## tantalum titanium carbide (Ta5Ti2C7) (space group R-3m)
DFT (LDA) results
density of states within about 0.4 eV of the Fermi level: 0.306 states/eV per atom

## barium magnesium silicide (BaMg2Si2) (space group I4/mmm)
r2SCAN+SOC results
density of states within about 0.4 eV of the Fermi level: 0.235 states/eV per atom

## Cr-Co compound Cr2Co (space group I4/mmm)
DFT-PBEsol results
density of states within about 0.4 eV of the Fermi level: 0.957 states/eV per atom

## Zr2AlFe7Au2 (space group Pm), far pair
DFT (LDA) results
density of states within about 0.4 eV of the Fermi level: 0.946 states/eV per atom
spin polarisation near the Fermi level: -36.71 %
net spin moment of the cell: 25.93 μB
largest spin moment on one atom: 2.097 μB

## CsCl-type VRu
r2SCAN+rVV10 results
density of states within about 0.4 eV of the Fermi level: 1.551 states/eV per atom

## Ba-Rh-Al compound BaRhAl6 (space group P4/mmm), neutral Rh_i, 32-atom cell
DFT (LDA) results
density of states within about 0.4 eV of the Fermi level: 0.402 states/eV per atom

## AuCu3-type ScGa3, Sn_Ga, 1 in 24
DFT-HSE06 results
remark: doubtful
density of states within about 0.4 eV of the Fermi level: 0.297 states/eV per atom

## Ge6C (space group C2/m), P_Ge (site 5 of 6), 1 in 24
DFT-r2SCAN results
density of states within about 0.4 eV of the Fermi level: 0.093 states/eV per atom